r2SCAN+rVV10 predicts that Zn2SiO5 (Imm2) has a ΔHf of -1.89 eV/atom. r2SCAN predicts that orthorhombic FeMnZr (#63) has a modulus of rigidity (G) of 66 GPa and a Young's modulus of 163 GPa. r2SCAN+rVV10 predicts that monoclinic CCd16Te16 (#5) (without spin polarization) has a ΔHf of -0.33 eV/atom. r2SCAN predicts that orthorhombic GeMgZn (#62) has a mean formation energy of a set of vacancies of 0.51 eV.